1. Bi2O2Te (I4/mmm), Hf substituting for Bi, 1 in 10: hybrid DFT (HSE06) calculated largest spacing between adjacent energy levels near the Fermi level 0.525 eV, calculated ε(lowest unoccupied) − ε(highest occupied) 0.000 eV
2. MgCd2SSe2 (Cmc21), (100) facet, 6.3 Å thick layer: HSE03 IP 6.62 eV